DFT results

HSE06-D3(BJ)//r2SCAN+rVV10 run on a-Si3N4 surface at coverages of 4.3 nm⁻² for NH2 and 4.3 nm⁻² for NH, etch step (*N)3SiF + HF(g) → (*N)2SiF2 + *NH (HF breaking the Si-N back bond, with a neighbouring group of the surface as the proton's relay), site: Si, initial bonds: F 1.61 Å, N 1.74 Å, N 1.74 Å, N 1.75 Å, bond broken: 1.74 Å, cell area: 1.16 nm² (remark: not checked against measurements; a proton is already shared or passed in the adsorbed state; one patch of a glass that a learned potential made; one site of one small amorphous model; the surface is metastable, as it has a lower form) finished: reactant adsorption energy (negative if bound) = -0.80 eV
ωB97M-V//r2SCAN+rVV10 run on SiO2(101) surface (α-cristobalite) bearing 4.9 OH/nm² as single silanols, reaction O-Mn(EtCp)* + H2 → O-MnH* + EtCpH (co-reactant's ligand exchange; following O-H* + Mn(EtCp)2 → O-Mn(EtCp)* + EtCpH; the grafted Mn is bonded to one O and one OH of the surface), cell cross-section 1.63 nm² parallel to the surface (remark: not checked against measurements) finished: adsorption energy before reaction (negative if bound) = -0.08 eV, reaction energy from separated reactants to separated products = 1.26 eV, reaction energy from separated reactants to adsorbed products, before desorption = 0.35 eV, ΔE_des of the gaseous product = 0.92 eV
HSE06-D3(BJ)//r2SCAN+rVV10 run on clean adatom-covered Ge(111)-(2×2) surface, reaction BCl3(g) → BCl2* + Cl* (dissociative adsorption; BCl2 goes to the Ge rest atom and Cl to the Ge adatom) at an adatom and the nearest rest atom (bare Ge and bare Ge), cell cross-section 1.66 nm² parallel to the surface (remark: not checked against measurements) finished: adsorption energy before reaction (negative if bound) = -1.18 eV, product energy referenced to the separated reactants = -1.16 eV
ωB97M-V//r2SCAN+rVV10 run on OH-terminated α-Al2O3(0001) with a bridging-OH coverage of 15.3 per nm², reaction O-AlMe(OiPr)* + O3 → O-Al(OiPr)(CH2-OOOH)* (oxidant's insertion; following O-H* + AlMe2(OiPr) → O-AlMe(OiPr)* + CH4; the grafted Al is bonded to one O and one OH of the surface), cell cross-section 1.37 nm² parallel to the surface (remark: not checked against measurements; an electron probably moves on adsorption; its electronic state is in doubt; the surface has already gained unpaired spins) finished: adsorption energy before reaction (negative if bound) = -0.99 eV
r2SCAN+rVV10 run on H:Si(110) surface, reaction Si(SiH3)4(g) + H* → Si(SiH3)3* + SiH4(g) (exchange with a surface group; the two bonds swap partners) at a surface Si atom, calculated in a cell of 1.25 square nanometers (remark: not checked against measurements) finished: reactant adsorption energy (negative if bound) = -0.35 eV, reaction energy from separated reactants to separated products = -0.29 eV